DFT results

Task: estimate the DFT-r2SCAN result for orthorhombic RhAsS (Pmn21).
Answer: magnetization M 0.00 μB per atom